Computed values

- Pt3Sb (platinum antimonide) (space group No. 221): r²SCAN density 17.59 g/cm³, energy above competing phases 176 meV/atom, cohesive energy 4.98 eV/atom, states at Fermi level 1.13 per eV per atom
- tantalum trisulfide (space group No. 11): r²SCAN+rVV10 density 6.37 g/cm³, cohesive energy 5.31 eV/atom, states at Fermi level 0.226 per eV per atom [measured: TaS3 (phase not stated): density 5.959 g/cm³ (x-ray)]
- Er2LuC2 (erbium lutetium carbide) (space group No. 12): r²SCAN density 9.27 g/cm³, energy above competing phases 13 meV/atom, states at Fermi level 0.05 per eV per atom
- ZrNbMoS5 (space group Pc): r²SCAN+rVV10 density 4.89 g/cm³, energy above competing phases 13 meV/atom, cohesive energy 5.65 eV/atom
- intermetallic YNiZn4 (space group No. 187): r²SCAN density 7.09 g/cm³, energy above competing phases 36 meV/atom, cohesive energy 2.79 eV/atom, states at Fermi level 0.45 per eV per atom
- ZnInGeN3 (space group Pna21): r²SCAN density 6.44 g/cm³, energy above competing phases 37 meV/atom, cohesive energy 3.91 eV/atom
- AuGeNbO5 (space group Cm): r²SCAN density 6.72 g/cm³, energy above competing phases 170 meV/atom, cohesive energy 5.28 eV/atom
- manganese titanate (space group No. 161): r²SCAN density 4.70 g/cm³, energy above competing phases 37 meV/atom, cohesive energy 6.08 eV/atom [measured: density 4.68 g/cm³ (LiNbO3 structure (MnTiO3-II))]
- Zr6MnRu3Ga2O2 (space group No. 44): r²SCAN density 8.14 g/cm³, energy above competing phases 79 meV/atom, cohesive energy 6.07 eV/atom, states at Fermi level 0.57 per eV per atom
- intermetallic FeNi2Zn (space group No. 225): r²SCAN density 8.60 g/cm³, energy above competing phases 47 meV/atom, cohesive energy 3.99 eV/atom, states at Fermi level 0.97 per eV per atom
- Bi2SiSe5 (space group No. 14): r²SCAN+rVV10 density 5.92 g/cm³, energy above competing phases 10 meV/atom, cohesive energy 3.38 eV/atom
- Ti2SiS5 (space group P-1): r²SCAN+rVV10 density 3.20 g/cm³, energy above competing phases 90 meV/atom, cohesive energy 4.99 eV/atom, states at Fermi level 0.20 per eV per atom
- NbBi2Sb (niobium bismuth antimonide) (space group No. 1): r²SCAN+rVV10 density 9.09 g/cm³, energy above competing phases 97 meV/atom, cohesive energy 3.75 eV/atom, states at Fermi level 0.31 per eV per atom
- BaSnSb2S6 (space group No. 2): r²SCAN density 4.11 g/cm³, energy above competing phases 35 meV/atom, cohesive energy 3.62 eV/atom
- BaYCuO3 (space group P21/c): r²SCAN density 5.21 g/cm³, energy above competing phases 75 meV/atom, cohesive energy 5.73 eV/atom
- NaMo4O12 (sodium molybdenum oxide) (space group No. 121): r²SCAN+U density 4.57 g/cm³, energy above competing phases 18 meV/atom, states at Fermi level 0.07 per eV per atom
- AgV2O5 (silver vanadium oxide) (space group No. 33): r²SCAN+U density 4.41 g/cm³, energy above competing phases 48 meV/atom
- Ba2Sr3(BO3)3Cl (space group No. 62): r²SCAN density 4.44 g/cm³, energy above competing phases 53 meV/atom, cohesive energy 6.07 eV/atom
- intermetallic Dy2Mn3Co7 (space group No. 164): r²SCAN density 8.80 g/cm³, energy above competing phases 83 meV/atom, states at Fermi level 0.49 per eV per atom
- intermetallic Y2Fe (space group No. 62): r²SCAN density 5.17 g/cm³, energy above competing phases 191 meV/atom, cohesive energy 4.12 eV/atom, states at Fermi level 0.79 per eV per atom
- In3Al2N5 (indium aluminum nitride) (space group No. 5): r²SCAN density 5.87 g/cm³, energy above competing phases 43 meV/atom, cohesive energy 4.50 eV/atom
- Na3MoF6 (sodium molybdenum fluoride) (space group No. 14): r²SCAN density 3.55 g/cm³, energy above competing phases -13 meV/atom, cohesive energy 4.28 eV/atom
- MnCoIr2 (space group Pmma): r²SCAN density 15.68 g/cm³, energy above competing phases 101 meV/atom, cohesive energy 5.69 eV/atom, states at Fermi level 0.70 per eV per atom
- InAlSn (space group P4/nmm): r²SCAN density 5.63 g/cm³, energy above competing phases 151 meV/atom, cohesive energy 2.93 eV/atom, states at Fermi level 0.33 per eV per atom
- CdFe4V2O12 (cadmium iron vanadium oxide) (space group No. 160): r²SCAN+U density 4.51 g/cm³, energy above competing phases 67 meV/atom
- BaV2Sb2 (barium vanadium antimonide) (space group No. 127): r²SCAN density 6.05 g/cm³, energy above competing phases 196 meV/atom, cohesive energy 3.76 eV/atom, states at Fermi level 0.62 per eV per atom
- In2WO3 (indium tungsten oxide) (space group No. 14): HSE density 7.39 g/cm³
- NbRuSe4 (niobium ruthenium selenide) (space group No. 12): r²SCAN+rVV10 density 6.53 g/cm³, cohesive energy 4.80 eV/atom
- intermetallic CoInSn2 (space group No. 63), spin-restricted: r²SCAN density 8.06 g/cm³, cohesive energy 3.37 eV/atom, states at Fermi level 0.467 per eV per atom
- spinel MgSc2Te4: r²SCAN+rVV10 density 4.74 g/cm³, cohesive energy 4.21 eV/atom
- Zr7Ir2B10 (zirconium iridium boride) (space group No. 65): r²SCAN density 8.34 g/cm³, energy above competing phases 42 meV/atom, cohesive energy 7.11 eV/atom, states at Fermi level 0.25 per eV per atom
- LiMnTiO4 (lithium manganese titanium oxide) (space group No. 152): r²SCAN+U density 3.89 g/cm³, energy above competing phases 32 meV/atom